Computed values

Compound	Space group	Functional	Result
MoNi4Ru	Cmcm	r2SCAN meta-GGA	heat of formation 0.0 eV atom⁻¹
Sr3La3ScTe8	R-3m	r²SCAN+rVV10	unsigned quadrupole coupling constant (QCC) of La 8.76 MHz; highest zero-field quadrupole resonance frequency of the La nuclei 1.86 MHz; EFG Vzz (Sc) -0.44 ×10²¹ V/m²; Sc-site field-gradient asymmetry parameter 0.00; unsigned quadrupole coupling constant (QCC) of Sc 2.32 MHz; highest zero-field quadrupole resonance frequency of the Sc nuclei 0.496 MHz